Simulation summary

Crystal & Space group & Method & Result \\
\hline
tetragonal La5AgSe8 & #82 & r2SCAN+rVV10 & cell volume per atom 26.2 Å^3/atom \\
fassinaite (Pb2(CO3)(S2O3)) & - & r2SCAN shifted to the HSE06 gap with spin–orbit coupling & index of refraction for a-polarized light (589 nm) 2.09; refractive index nb at 589 nm 2.27; c-axis refractive index at 589 nm 2.23 \\
hexagonal SrCu2Ag3 & #191 & r2SCAN & bulk modulus K 79 GPa \\
Fe6O7F5 & C2 & r2SCAN+U & cell volume per atom 10.9 Å^3/atom \\
Cs2IrCl4F2 & C2/m & r2SCAN+rVV10 shifted to the HSE06 gap & calculated E_onset − Eg 0.09 eV; lowest photon energy with direct absorption coefficient α_dir ≥ 10 μm⁻¹ 1.80 eV; α at 589 nm (direct transitions only) 4.6 per μm; ideal solar cell efficiency η (thickness L = 0.5 μm, direct absorption) 14.1 % \\
cubic MgZrCoRh & #216 & r2SCAN & partial DOS of Zr 4d states at EF per eV and Zr atom 0.50; partial DOS of Co 3d states at EF per eV and Co atom 0.28; partial DOS of Rh 4d states at EF per eV and Rh atom 0.25 \\
monoclinic NaLaScNbO6 & #12 & r2SCAN with spin–orbit coupling & valence-band spin splitting 0.00 meV; linear spin-splitting coefficient for holes 0.00 eV Å; energy separation of the spin-split conduction bands 0.00 meV; linear spin-splitting coefficient of the conduction band 0.00 eV Å \\
trigonal K4Hf5O12 & #164 & HSE06 & calculated band-gap energy 4.73 eV \\
monoclinic C12H10Br2N2 & #14 & r2SCAN+rVV10 & pressure coefficient of the band gap dE_g/dP -133 meV/GPa; calculated ∂Eg/∂(ln V) 1.65 eV; calculated V(∂Eg^dir/∂V) 1.65 eV; bulk modulus 12.4 GPa \\
hexagonal LaMgRu & #189 & r2SCAN & bare conduction-electron plasma energy Ep 2.75 eV; smallest eigenvalue of the unscreened plasma frequency tensor 2.31 eV; lowest plasmon energy 12.10 eV; plasmonic quality factor −ε1/ε2 at 633 nm 0.24; total solar absorptance of an opaque surface 37 %; VLT (10 nm film) 18 % \\
tetragonal Ti4FeCo5 & #123 & r2SCAN & spectral reflectance R(λ) at 450 nm 53 %; spectral reflectance R(λ) at 550 nm 50 %; spectral reflectance R(λ) at 633 nm 53 %; spectral reflectance R(λ) at 650 nm 53 % \\
CdNpF6 & Fm-3m & r2SCAN+U & Bader volume averaged over Cd sites 14.5 Å^3; Bader volume averaged over Np sites 17.0 Å^3; Bader volume averaged over F sites 17.6 Å^3 \\